Compound & Space group & System & Functional & Result & lab value \\
\hline
Ta5CrC6 & Cmmm & - & RPBE & net magnetic moment 0.16 μB per atom & - \\
CuPt-type In0.5Ga0.5P & - & - & mBJ & theoretical smallest direct gap 1.693 eV & band gap 1.8 eV (CuPt-ordered, 298 K, approximate, spontaneously ordered sample) \\
SnFe3Ge2 & P-6m2 & without spin polarization & DFT-PBEsol & energy relative to the ferromagnetic start 262.3 meV per Fe atom & - \\
Sr2HfTiO6 & Amm2 & -2.4% biaxial strain in the (010) plane & DFT-r2SCAN & hole mass (harmonic mean over directions) 1.232 m_e & - \\